DFT results

formula & symmetry & functional & result \\
\hline
Cl$_6$Cu$_2$Ga & C2/m & r²SCAN+U+rVV10 & principal EFG component V$_{zz}$ at the Ga site 2.91 ×10²¹ V/m²; EFG asymmetry (Ga) 0.14; absolute value of the nuclear quadrupole coupling constant of gallium 12.0 MHz; highest NQR transition frequency for Ga 6.03 MHz \\
Co$_3$O$_8$Ti & P6$_3$mc & r²SCAN+U & principal EFG component V$_{zz}$ at the Co site -19.7 ×10²¹ V/m²; EFG asymmetry (Co) 0.01; absolute value of the nuclear quadrupole coupling constant of cobalt 200 MHz; highest NQR transition frequency for Co 42.8 MHz; principal EFG component V$_{zz}$ at the Ti site -2.29 ×10²¹ V/m²; EFG asymmetry (Ti) 0.08 \\
LaMg4Ag5 & P4/mmm & r²SCAN & principal EFG component V$_{zz}$ at the La site -20.6 ×10²¹ V/m²; EFG asymmetry (La) 0.00; absolute value of the nuclear quadrupole coupling constant of lanthanum 103 MHz; highest NQR transition frequency for La 22.0 MHz \\
As$_3$SY$_4$ & I4/mmm & r²SCAN & principal EFG component V$_{zz}$ at the S site -0.30 ×10²¹ V/m²; EFG asymmetry (S) 0.00; absolute value of the nuclear quadrupole coupling constant of sulfur 0.508 MHz; highest NQR transition frequency for S 0.254 MHz \\
F$_8$PdTl$_2$ & C2/m & r²SCAN & principal EFG component V$_{zz}$ at the Tl site -17.4 ×10²¹ V/m²; EFG asymmetry (Tl) 0.49 \\
FO$_{10}$Rb$_2$ScSi$_4$ & I4/m & r²SCAN & principal EFG component V$_{zz}$ at the Rb site 1.51 ×10²¹ V/m²; EFG asymmetry (Rb) 0.88; absolute value of the nuclear quadrupole coupling constant of rubidium 4.88 MHz; highest NQR transition frequency for Rb 2.74 MHz; principal EFG component V$_{zz}$ at the Sc site 3.70 ×10²¹ V/m²; EFG asymmetry (Sc) 0.00 \\
Sc6Sb2AsSe3 & C2/m & r²SCAN & principal EFG component V$_{zz}$ at the Sb site -0.94 ×10²¹ V/m²; EFG asymmetry (Sb) 0.15; absolute value of the nuclear quadrupole coupling constant of antimony 12.3 MHz; highest NQR transition frequency for Sb 3.68 MHz; principal EFG component V$_{zz}$ at the As site -1.14 ×10²¹ V/m²; EFG asymmetry (As) 0.65 \\
LiNpCl6 & C2/m & r²SCAN+rVV10 & principal EFG component V$_{zz}$ at the Li site 0.081 ×10²¹ V/m²; EFG asymmetry (Li) 0.17; absolute value of the nuclear quadrupole coupling constant of lithium 0.078 MHz; highest NQR transition frequency for Li 0.039 MHz \\
Mg$_{12}$RhZn$_6$ & R$\bar{3}$ & r²SCAN & principal EFG component V$_{zz}$ at the Rh site 3.58 ×10²¹ V/m²; EFG asymmetry (Rh) 0.00; principal EFG component V$_{zz}$ at the Zn site -4.74 ×10²¹ V/m²; EFG asymmetry (Zn) 0.49; absolute value of the nuclear quadrupole coupling constant of zinc 14.0 MHz; highest NQR transition frequency for Zn 4.02 MHz \\
C$_{24}$H$_{22}$N$_4$O$_8$S$_2$ & P$\bar{1}$ & r²SCAN+rVV10 & principal EFG component V$_{zz}$ at the S site 2.21 ×10²¹ V/m²; EFG asymmetry (S) 0.40; absolute value of the nuclear quadrupole coupling constant of sulfur 3.71 MHz; highest NQR transition frequency for S 1.90 MHz \\
Cu$_7$O$_{20}$S$_2$Te$_2$ & P$\bar{1}$ & r²SCAN & principal EFG component V$_{zz}$ at the Te site -46.9 ×10²¹ V/m²; EFG asymmetry (Te) 0.02; principal EFG component V$_{zz}$ at the S site -2.86 ×10²¹ V/m²; EFG asymmetry (S) 0.91; absolute value of the nuclear quadrupole coupling constant of sulfur 4.80 MHz; highest NQR transition frequency for S 2.71 MHz \\
SiV & P2$_1$3 & r²SCAN & principal EFG component V$_{zz}$ at the V site -0.31 ×10²¹ V/m²; EFG asymmetry (V) 0.00; absolute value of the nuclear quadrupole coupling constant of vanadium 0.395 MHz; highest NQR transition frequency for V 0.085 MHz; principal EFG component V$_{zz}$ at the Si site -3.51 ×10²¹ V/m²; EFG asymmetry (Si) 0.00 \\
Pd$_3$Sb & I4/mmm & r²SCAN & principal EFG component V$_{zz}$ at the Sb site -2.45 ×10²¹ V/m²; EFG asymmetry (Sb) 0.00; absolute value of the nuclear quadrupole coupling constant of antimony 32.2 MHz; highest NQR transition frequency for Sb 9.65 MHz \\
CuPdTe$_2$ & C2/m & r²SCAN & principal EFG component V$_{zz}$ at the Cu site 1.24 ×10²¹ V/m²; EFG asymmetry (Cu) 0.94; absolute value of the nuclear quadrupole coupling constant of copper 6.62 MHz; highest NQR transition frequency for Cu 3.77 MHz \\
La$_2$NiO$_6$Pt & P2$_1$/c & r²SCAN+U & principal EFG component V$_{zz}$ at the La site -11.4 ×10²¹ V/m²; EFG asymmetry (La) 0.40; absolute value of the nuclear quadrupole coupling constant of lanthanum 57.0 MHz; highest NQR transition frequency for La 12.0 MHz; principal EFG component V$_{zz}$ at the Ni site -0.64 ×10²¹ V/m²; EFG asymmetry (Ni) 0.46 \\
Al$_2$Th & Fd$\bar{3}$m & r²SCAN & principal EFG component V$_{zz}$ at the Th site 0.00 ×10²¹ V/m²; principal EFG component V$_{zz}$ at the Al site 1.41 ×10²¹ V/m²; EFG asymmetry (Al) 0.00; absolute value of the nuclear quadrupole coupling constant of aluminum 4.99 MHz; highest NQR transition frequency for Al 1.50 MHz \\
CdCl$_6$RbY & P$\bar{3}$1c & r²SCAN+rVV10 & principal EFG component V$_{zz}$ at the Rb site -1.00 ×10²¹ V/m²; EFG asymmetry (Rb) 0.00; absolute value of the nuclear quadrupole coupling constant of rubidium 3.23 MHz; highest NQR transition frequency for Rb 1.61 MHz; principal EFG component V$_{zz}$ at the Y site 0.008 ×10²¹ V/m²; EFG asymmetry (Y) 0.00 \\
Br$_4$LiTl & I$\bar{4}$ & r²SCAN+rVV10 & principal EFG component V$_{zz}$ at the Br site 43.5 ×10²¹ V/m²; EFG asymmetry (Br) 0.24; absolute value of the nuclear quadrupole coupling constant of bromine 325 MHz; highest NQR transition frequency for Br 164 MHz \\
Ni$_2$Zn & P$\bar{3}$m1 & r²SCAN & principal EFG component V$_{zz}$ at the Zn site 0.20 ×10²¹ V/m²; EFG asymmetry (Zn) 0.00; absolute value of the nuclear quadrupole coupling constant of zinc 0.591 MHz; highest NQR transition frequency for Zn 0.177 MHz \\
CuHgSeCl & Pbam & r²SCAN & principal EFG component V$_{zz}$ at the Cu site 9.75 ×10²¹ V/m²; EFG asymmetry (Cu) 0.24; absolute value of the nuclear quadrupole coupling constant of copper 51.9 MHz; highest NQR transition frequency for Cu 26.2 MHz; principal EFG component V$_{zz}$ at the Se site -20.7 ×10²¹ V/m²; EFG asymmetry (Se) 0.14 \\
CoN$_3$Ra$_3$ & P6$_3$/m & r²SCAN & principal EFG component V$_{zz}$ at the N site -0.87 ×10²¹ V/m²; EFG asymmetry (N) 0.75; absolute value of the nuclear quadrupole coupling constant of nitrogen 0.430 MHz; highest NQR transition frequency for N 0.403 MHz \\
V3Mn4Ge & Pmmm & r²SCAN & principal EFG component V$_{zz}$ at the Ge site 5.54 ×10²¹ V/m²; EFG asymmetry (Ge) 0.03; absolute value of the nuclear quadrupole coupling constant of germanium 26.2 MHz; highest NQR transition frequency for Ge 4.37 MHz \\
Au$_4$CuO$_2$Rb$_7$ & Immm & r²SCAN & principal EFG component V$_{zz}$ at the Cu site -10.9 ×10²¹ V/m²; EFG asymmetry (Cu) 0.05; absolute value of the nuclear quadrupole coupling constant of copper 57.8 MHz; highest NQR transition frequency for Cu 28.9 MHz; principal EFG component V$_{zz}$ at the O site 5.33 ×10²¹ V/m²; EFG asymmetry (O) 0.09 \\
P$_6$Pd$_{20}$Sr$_3$ & Fm$\bar{3}$m & r²SCAN & principal EFG component V$_{zz}$ at the P site 0.25 ×10²¹ V/m²; EFG asymmetry (P) 0.00 \\